[DFT-r2SCAN] SrCa(CO3)2 (Pmc21): shear modulus = 31 GPa, modulus of elasticity = 81 GPa
[DFT-PBEsol] Heusler Ni2ZrIn (Fm-3m): B0 = 158 GPa
[DFT-r2SCAN] Sc₂Pd(311) surface (Fd-3m): E_surf = 1.50 J/m2
[PBEsol+DMFT at 600 K with a fixed double counting, paramagnetic] Ni5CoS8 (F-43m): band gap of the paramagnetic state from DMFT = 0.0 eV, DMFT mass enhancement 1/Z = 1.30, DMFT electronic specific heat coefficient per formula unit = 24.1 mJ/(mol K²), max. local √⟨m_z²⟩ (DMFT) = 1.59 μ_B, largest long-time local moment (z component, paramagnetic DMFT) = 0.40 μ_B
[the RPA on formation and cohesion (on r²SCAN's orbitals)] TiCoPt (Cmcm) (remark: from hcp Ti and ferromagnetic hcp Co): energy of formation from the elements within the RPA = -0.61 eV per atom
[DFT-r2SCAN] Ti8C3N2 (R-3m), (0001) surface: E_surf = 2.47 J/m2
[G0W0 with spin-orbit coupling] claudetite (arsenic(III) oxide) (P2₁/c): calculated electronic band gap = 6.01 eV [experiment: band gap 4.0 eV (monoclinic)]
[DFT-r2SCAN] V₃CP (Cmcm): density = 5.81 g/cm³, signed distance to the hull of all other phases (positive above) = 11 meV atom⁻¹, cohesive energy = 5.80 eV per atom, total DOS at the Fermi energy = 0.69 per eV per atom